With vdW-DF-cx, we obtain for Bi₈Te₃ in No. 166 a density of 9.06 g/cm³, an energy above competing phases of 10 meV/atom and a states at Fermi level of 0.07 per eV per atom.
Calculations on Cs₂MnFe₃As₄ in No. 21 with r2SCAN yield a density of 5.24 g/cm³, a cohesive energy of 3.47 eV/atom and a states at Fermi level of 0.185 per eV per atom.
Calculations on La₄RuCI₂ in No. 164 with r2SCAN yield a density of 6.47 g/cm³, a cohesive energy of 4.91 eV/atom and a states at Fermi level of 0.477 per eV per atom.
Calculations on Zr2Ta2O9 in P2/m with r2SCAN yield a density of 6.24 g/cm³, an energy above competing phases of 30 meV/atom and a cohesive energy of 7.43 eV/atom.
Calculations on Hf4NbRhBi2 in I4/mcm with r²SCAN+rVV10 yield a density of 13.21 g/cm³, an energy above competing phases of 45 meV/atom, a cohesive energy of 5.93 eV/atom and a states at Fermi level of 0.79 per eV per atom.
Calculations on CoNiP₆ in No. 12 with r2SCAN yield a density of 4.34 g/cm³, an energy above competing phases of 16 meV/atom, a cohesive energy of 4.12 eV/atom and a states at Fermi level of 0.46 per eV per atom.
In the lab, CuAlS2 (I-42d) shows a density of 3.47 g/cm³ (chalcopyrite). With r2SCAN, we obtain for chalcopyrite copper aluminum disulfide in No. 122 a density of 3.50 g/cm³, an energy above competing phases of -64 meV/atom and a cohesive energy of 4.32 eV/atom.
Calculations on RbNaMo₂O₄ in No. 10 with r²SCAN+U yield a density of 5.54 g/cm³ and an energy above competing phases of 107 meV/atom.
Calculations on Ti₆Ru₆AsP₅ in No. 189 with r²SCAN+rVV10 yield a density of 7.51 g/cm³, an energy above competing phases of 23 meV/atom, a cohesive energy of 6.08 eV/atom and a states at Fermi level of 0.86 per eV per atom.
Calculations on CdAl4As4S in R3m with r2SCAN yield a density of 3.94 g/cm³, an energy above competing phases of -11 meV/atom and a cohesive energy of 3.66 eV/atom.
Calculations on MgMoO4 in R-3c with r2SCAN yield a density of 3.41 g/cm³, an energy above competing phases of 17 meV/atom and a cohesive energy of 5.59 eV/atom.
With PBEsol, we obtain for Li₃NiIr₅Zn in No. 8 a density of 14.07 g/cm³, an energy above competing phases of 53 meV/atom and a states at Fermi level of 0.63 per eV per atom.
Calculations on W₂HCl₅ in No. 8 with r²SCAN+U+rVV10 yield a density of 5.04 g/cm³ and an energy above competing phases of 86 meV/atom.
As measured, SiP (Cmc21) has a density of 2.4 g/cm³ (powder). With r2SCAN, we obtain for silicon phosphide in No. 87 a density of 2.31 g/cm³, an energy above competing phases of 28 meV/atom and a cohesive energy of 4.18 eV/atom.
Calculations on BiSbAs₂ in No. 156 with r²SCAN+rVV10 yield a density of 6.88 g/cm³, an energy above competing phases of 47 meV/atom, a cohesive energy of 2.85 eV/atom and a states at Fermi level of 0.13 per eV per atom.
With r²SCAN+U, we obtain for Cs₃MoO₄ in No. 62 a density of 4.81 g/cm³ and an energy above competing phases of -19 meV/atom.
With r2SCAN, we obtain for Ba₂PbTiO₆ in No. 225 a density of 7.35 g/cm³, an energy above competing phases of 5 meV/atom and a cohesive energy of 5.52 eV/atom.
Calculations on MgIn₄P₄Te in No. 156 with r²SCAN+rVV10 yield a density of 4.74 g/cm³ and a cohesive energy of 3.33 eV/atom.
Calculations on CsCoGe₂O₆ in No. 162 with r²SCAN+U yield a density of 4.78 g/cm³ and an energy above competing phases of -33 meV/atom.
With r2SCAN, we obtain for SrLaC₄ in No. 141 a density of 4.28 g/cm³, an energy above competing phases of 23 meV/atom, a cohesive energy of 6.25 eV/atom and a states at Fermi level of 0.17 per eV per atom.
Calculations on RuIr2ZnGa2Ge2 in Pnn2 with PBEsol yield a density of 11.71 g/cm³ and an energy above competing phases of 19 meV/atom.
Calculations on NiV₂O₅ in No. 63 with r²SCAN+U yield a density of 4.02 g/cm³ and an energy above competing phases of 62 meV/atom.
Calculations on (NO)(CO2)(BF4) in P-1 with r²SCAN+rVV10 yield a density of 2.11 g/cm³, an energy above competing phases of 26 meV/atom and a cohesive energy of 4.89 eV/atom.
With r²SCAN+U, we obtain for YCuO₂ in No. 166 a density of 4.99 g/cm³ and an energy above competing phases of 15 meV/atom.